{"formula": "hydrogen-covered silicon (001) 2×1 surface", "case": "reaction SiCl2(g) + H* → SiHCl2* (insertion in a surface bond) at a surface Si atom, 2.36 nm² cell", "xc": "r²SCAN+rVV10", "remark": "not checked against measurements", "adsorption energy before reaction (negative if bound) [eV]": -0.63, "reaction energy (from the separated reactants to the product) [eV]": -2.03}
{"formula": "H-terminated Si0.5Ge0.5(100)-(2×1) surface with one H per dimer atom", "case": "etch step (*Si)2(*SiH)GeH + HF(g) → (*Si)2GeHF + *SiH2 (HF breaking the Ge-Si dimer bond), at a site where one Ge atom starts bonded to H at 1.54, Si at 2.40, Si at 2.41, Si at 2.44 Å, 1.22 nm² cell", "xc": "r²SCAN+rVV10", "remark": "not checked against measurements; one random arrangement of the alloy", "adsorption energy before reaction (negative if bound) [eV]": -0.17, "reaction energy (from the separated reactants to the product) [eV]": -0.43}
{"formula": "(101) face of low cristobalite (SiO2) bearing 4.9 F atoms per nm²", "case": "etch step (*O)2SiF2 + ClF3(g) → (*O)SiF3 + *OClF2 (ClF3 breaking the Si-O back bond; once the site has reacted with 1 HF), 1.63 nm² cell", "xc": "HSE06-D3(BJ)//r²SCAN+rVV10", "remark": "not checked against measurements", "adsorption energy before reaction (negative if bound) [eV]": -0.26}
{"formula": "H-covered Ge(001)-2×1", "case": "reaction BCl3(g) + H* → BCl2* + HCl(g) (exchange with a surface group; the two bonds swap partners) at a surface Ge atom, 2.56 nm² cell", "xc": "ωB97M-V//r²SCAN+rVV10 with a CCSD(T) cluster correction", "remark": "not checked against measurements", "adsorption energy before reaction (negative if bound) [eV]": -0.24, "reaction energy (from the separated reactants to the separated products) [eV]": 0.40, "reaction energy (from the separated reactants to the adsorbed products, before desorption) [eV]": 0.21, "desorption energy of the gaseous product [eV]": 0.19}
{"formula": "β-Si3N4(0001) slab capped with 6.0 OH/nm² and 6.0 NH/nm²", "case": "etch step (*N)SiF3 + HCl(g) → *NH + SiClF3(g) (HCl breaking the last Si-N back bond; once the site has reacted with 2 HF), 1.50 nm² cell", "xc": "HSE06-D3(BJ)//r²SCAN+rVV10", "remark": "not checked against measurements; the reference surface relaxed to a lower form; the surface is metastable, as it has a lower form", "adsorption energy before reaction (negative if bound) [eV]": -0.44, "reaction energy (from the separated reactants to the separated products) [eV]": -0.19, "reaction energy (from the separated reactants to the adsorbed products, before desorption) [eV]": -0.52, "desorption energy of the gaseous product [eV]": 0.33}